DFT results

At the PBEsol level, a (001)-oriented Ti2BN surface [Cmcm] (slab thickness = 7.5 Å) shows a surface formation energy of 3.17 J m⁻². At the N12 level, a (110)-oriented Sc2NbZn surface [P4/mmm] (slab thickness = 8.7 Å) shows a surface formation energy of 1.35 J m⁻². At the PBEsol level, a (010)-oriented double perovskite LiLa2ReO6 surface (slab thickness = 5.7 Å) shows a surface formation energy of 1.07 J m⁻². At the r2SCAN+SOC level, a (11-20)-oriented AuInSb surface [P3m1] (slab thickness = 8.1 Å) (remark: doubtful: it includes the strain energy of another functional's geometry) shows a surface formation energy of 0.64 J m⁻². According to PBEsol, a (100)-oriented ZrMnPt2 surface [I4/mmm] (slab thickness = 8.0 Å) has a surface formation energy of 2.18 J m⁻². At the HSE06 level, a (001)-oriented calcium nitride fluoride surface [Fd-3m] (slab thickness = 9.9 Å) shows a surface formation energy of 0.63 J m⁻². According to SevenNet-l3i5 (machine-learned potential), the (100) surface of LuCu2Si2 [I4/mmm] (7.7 Å film) has a surface formation energy of 1.49 J m⁻². According to HSE06, the (100) surface of FrCuO [Cmcm] (9.1 Å film) has a surface formation energy of 0.20 J m⁻². At the PBEsol+SOC level, a (10-10)-oriented Co2Ag surface [P-3m1] (slab thickness = 6.8 Å) (remark: doubtful: it includes the strain energy of another functional's geometry) shows a surface formation energy of 1.51 J m⁻². According to PET-MAD-S 1.6 (machine-learned potential), a (100)-oriented cesium tetrabromogallate surface [Pnma] (slab thickness = 18.2 Å) has a surface formation energy of 0.11 J m⁻². At the LDA level, the (100) surface of TiCoGe2 [P4/nmm] (7.4 Å film) (remark: doubtful: it includes the strain energy of another functional's geometry) shows a surface formation energy of 1.95 J m⁻². According to MACE-MPA-0 (machine-learned potential), a (010)-oriented Ca6SeTe5 surface [C2/m] (slab thickness = 13.2 Å) has a surface formation energy of 0.57 J m⁻².